Calculated properties

Formula; System; Method; Remark; Result
hydroxylated α-cristobalite SiO2(101) with 4.9 single silanols per nm²; "reaction Y-O-H* + Hf(NMe2)4 → Y-O-Hf(NMe2)3* + HNMe2 (next cycle's ligand exchange; following O-H* + YCp3 → O-Y(C5H5)2* + CpH and then O-Y(C5H5)2* + H2O → O-Y(C5H5)(OH)* + CpH and then O-Y(C5H5)(OH)* + H2O → O-Y(OH)2* + CpH; the grafted Y is bonded to three O and one OH of the surface), surface supercell of 1.63 nm²"; rev-vdW-DF2//r2SCAN+rVV10; "not checked against measurements; a surface group had already gained or lost an atom, unlike in the equation; the reference surface relaxed to a lower form; the starting fragment isn't quite the equation's"; "E_ads before reaction (negative = bound) -1.43 eV; ΔE_rxn from the separated reactants to the adsorbed products, prior to desorption -2.15 eV"
(111)-oriented silicon in which every top surface atom carries one H atom; etch step (*Si)GeF3 + HCl(g) → *SiH + GeClF3(g) (HCl breaking the last Ge-Si back bond), in-plane cell area of 1.15 nm²; rev-vdW-DF2//r2SCAN+rVV10; not checked against measurements; "adsorption energy E_ads before reaction (negative = exothermic) -0.26 eV; reaction energy from separated reactants to separated products 0.31 eV; ΔE (separated reactants → adsorbed products) 0.09 eV; E_des of the gaseous product 0.22 eV"